Formula & Case & Theory & Remark & Surface energy σ (mean of both faces, relative to the crystal and free HCl and H2O at 0 K) [J m⁻²] & Energy with respect to the bulk monoclinic (P21/c) phase and isolated HCl and H2O molecules at 0 K [meV per cation] & Bulk energy difference ΔE, parent phase minus monoclinic (P21/c) phase [meV per cation] & Oxygen-to-chlorine substitution energy of the bare film per O replaced by 2 Cl (reactant HCl, byproduct H2O, negative if favorable) [eV] & Ionisation energy minus that of the adsorbate-free film (taken from the bulk valence band edge, mean of both sides) [eV] \\
\hline
free-standing (110) slab of monoclinic (P21/c) Hf0.5Zr0.5O2 with 8 cation layers & Hf and Zr in alternate planes, with 1 × (O replaced by 2 Cl) on each face per 38 Å² cell & one-shot HSE06 on r2SCAN+rVV10 orbitals and geometries & not checked against measurements & 0.56 & 167.6 & 0.1 & -2.101 & 2.70 \\